- tetragonal TaRu₂Al in P4/mmm: revPBE (remark: doubtful: the average over energy may be far from the value at the Fermi level itself, and can even change the other way) density of states within about 0.4 eV of the Fermi level 0.239 states/eV per atom
- cubic ordered Zn₀.₇₅Cd₀.₂₅Te in P-43m: vdW-DF-cx (remark: doubtful: it includes the strain energy of another functional's geometry) energy of mixing from ZnTe and CdTe in the R3m structure 10.19 meV/atom